First-principles data

r2SCAN meta-GGA predicts that cubic AlHf$_4$S$_8$ (space group F$\bar{4}$3m, cubic) has a main component V$_{zz}$ of the EFG tensor at Al of 0.00 ×10²¹ V/m², a main component V$_{zz}$ of the EFG tensor at Hf of 2.04 ×10²¹ V/m², an asymmetry parameter η of the Hf EFG tensor of 0.00, a Hf NQCC (absolute value) of 166 MHz and a highest-frequency Hf NQR line of 35.6 MHz. r2SCAN+rVV10 gives Au1 I1 Te2 (space group Pmma, No. 51) a main component V$_{zz}$ of the EFG tensor at Te of 33.8 ×10²¹ V/m², an asymmetry parameter η of the Te EFG tensor of 0.10, a main component V$_{zz}$ of the EFG tensor at I of 16.8 ×10²¹ V/m², an asymmetry parameter η of the I EFG tensor of 0.98, an I NQCC (absolute value) of 280 MHz and a highest-frequency I NQR line of 74.2 MHz. r2SCAN+rVV10 gives triclinic C$_{12}$H$_{14}$CoN$_4$O$_5$Se$_2$ (space group P$\bar{1}$, triclinic) a main component V$_{zz}$ of the EFG tensor at Co of -17.0 ×10²¹ V/m², an asymmetry parameter η of the Co EFG tensor of 0.39, a Co NQCC (absolute value) of 172 MHz and a highest-frequency Co NQR line of 36.3 MHz. r2SCAN meta-GGA predicts that triclinic Ni$_2$Zn$_{13}$ (space group P$\bar{1}$, triclinic) has a main component V$_{zz}$ of the EFG tensor at Ni of -0.86 ×10²¹ V/m², an asymmetry parameter η of the Ni EFG tensor of 0.78, a Ni NQCC (absolute value) of 3.38 MHz and a highest-frequency Ni NQR line of 1.85 MHz.